DFT results

| formula | symmetry | case | functional | remark | result |
|---|---|---|---|---|---|
| aniline adsorbed on chlorinated α-Al2O3(0001), with 5.1 terminal Cl and 5.1 bridging OH per nm² | - | coverage 0.73 per nm², intact | r2SCAN+rVV10 | not checked against measurements; distant slab atoms move, so it may depend on the cell's size; at best metastable, as a reacted form is lower in r2SCAN+rVV10 | binding energy to the surface (negative if bound) -0.87 eV |
| aqueous-phase B–O bond scission by H2O, assisted by NH3, in the BF2–OSi(OH)3 cluster model of borosilicate glass | - | 3 further explicit waters, etchant at 1 mol/L, associative path | PBE0-D3(BJ)/SMD//B3LYP-D4 | this method missed its lab check; the change with temperature is unreliable; rough, as its top isn't a saddle | log10 k (Eyring, per bond, k in s⁻¹, 80 °C, 1 M etchant) 1.1 |
| cubic GaSb | - | vacancy–Zn complex (V_{Sb}–Zn_{Ga}), in its lowest form at each charge | HSE06 | not checked against measurements | CTL (+2/0) referenced to the valence band edge, cell volume changed hydrostatically by +1.5% 0.207 eV; thermodynamic transition level +2/0 above the valence band edge for +2% biaxial strain on (001), in the most stable defect orientation 0.091 eV; (+2/0) charge transition level above the VBM at +1% strain under uniaxial stress along [110], most favorable defect orientation 0.103 eV |
| amorphous In-Ga-Zn oxide (In:Ga:Zn = 2:1:3) | - | Zn atom (bonded to 4 O; 2.90 Å from the defect) at interstitial H (charge +1; as a hydroxyl; nearest metals Zn at 2.4 Å, In at 2.7 Å, In at 2.7 Å, Zn at 2.9 Å and Zn at 3.0 Å) | HSE06 on r2SCAN geometries | such values missed their lab check; a learned potential made the glass; the sign means little, as η is near 1 | nuclear quadrupole coupling constant C_Q of ⁶⁷Zn 32.7 MHz |
| ZnGaInO4 | P2/m, monoclinic | F–Si complex (F_{i}–Si_{Ga}), with its cations ordered, net spin 1 μB at charge +1 and 0 μB at charge 0, in a metastable form at charge 0 | DD-r2SCAN + one-dimensional multiphonon theory with HSE06 coupling | the same atoms are lower as another defect; one vibration describes it poorly; the carrier changes its orbital on the way; other routes probably dominate; such values missed their lab check badly, and real capture can be far faster | direct multiphonon-emission cross section for conduction-band electron capture at 300 K, q = +1 3.9e-17 cm² |
| SiO2 glass of ordinary density modelled by the bond-switching method | - | one HCl molecule | r2SCAN on r2SCAN+rVV10 geometries | not checked against measurements; the glass is a bond-switching model; in some cells the gas only turns or shifts at the saddle, or the top is approximate, as no saddle converged | energy barrier for permeation from the gas phase to the highest saddle point on the most favourable path through the glass, median across 5 simulation cells 1.29 eV; median diffusion barrier over 5 cells (highest point on the lowest-barrier path through the glass, relative to the lowest-energy site) 1.40 eV |
| 4H-SiC | P63mc | Ca on C's site, 4H polytype, hexagonal (h) C site, charge +2, Ca relaxed off the site, no free-carrier scattering, 1e20 defects/cm³ | r2SCAN + T-matrix and Boltzmann transport | this method missed its lab check on dopants that give free carriers; the defect's scattering is probably a little low; rough, as its electronic state depends on the k-points | mean phonon-defect scattering rate at 2 THz (force-constant perturbation only) 0.85 ns⁻¹; mean phonon-defect scattering rate at 3 THz (force-constant perturbation only) 6.8 ns⁻¹; mean phonon-defect scattering rate at 4 THz (force-constant perturbation only) 65 ns⁻¹; mean phonon-defect scattering rate at 6 THz (force-constant perturbation only) 200 ns⁻¹; mean phonon-defect scattering rate at 8 THz (force-constant perturbation only) 180 ns⁻¹; mean phonon-defect scattering rate at 12 THz (force-constant perturbation only) 160 ns⁻¹ |
| interstitial O near the interface of SiO2 on the polar faces of GaN | - | 5.1 Å into the GaN from interface 2, the N face, (000-1), of GaN against SiO2, bonded to 4 Ga at charge +2, bonded to 3 Ga at charge -2 | HSE06 | one site in one model; includes a wider rearrangement of the stack; the defect moves or rebonds away from this site; this method missed its lab check | defect level (+1/0) above E_V of a-SiO2 2.65 eV; CTL (+1/0) depth below the a-SiO2 CBM 4.82 eV |
| post-reaction complex for the gas-phase ligand metathesis RuH(O)F3 + SiH4 → RuH2(O)F2 + SiH3F | - | singlet | ωB97X-D3(BJ) | a species has a lower, rearranged form | entropy relative to the separated reactants at 298 K and 1 bar -116.1 J/(mol K) |
| reaction Ni(CH2CHCH2)(Cp)* → Ni(Cp)* + CH2CHCH2* on Ni/Si-terminated NiSi(111) precovered with 2.6 H per nm² | - | 1.16 nm² cell | optB88-vdW//rev-vdW-DF2 | the same calculation in rev-vdW-DF2 missed its lab check on clean surfaces' barriers; the barrier may be too high, as the path starts above the reactants' lowest state; the layer rearranges into a higher form than its reference, and a lower one may exist | TS energy vs. gas-phase reactant -0.43 eV; change in transition-state energy from the clean surface, with both energies relative to the gas 1.13 eV |
| Si(100)-(2×1) with every dimer capped by one NH2 and one H, the NH2 groups aligned on one side of the row | - | Si atom (bonded to 3 Cl and Si, and to N of the surface) of intact adsorbed Si2Cl6, coverage 0.85 per nm² | PBEsol ΔSCF on r2SCAN+rVV10 geometries | not checked against measurements | Si 2p3/2 binding energy minus that of Si bonded to 3 Cl and Si in gaseous Si2Cl6 -2.53 eV |
| Ti2AlN | P63/mmc | Bi on N's site | RPBE on r2SCAN geometries | not checked against measurements | dissolution energy of Bi with bulk Bi and N2 as reference states 10.72 eV |